Computed values

| formula | space group | method | mass-specific isochoric heat capacity at 298 K [kJ/(kg K)] |
|---|---|---|---|
| Ba3(AsO4)2 | R-3m | DFT-r2SCAN | 0.368 |
| Ag3TaS4 | Pmn21 | DFT-r2SCAN | 0.291 |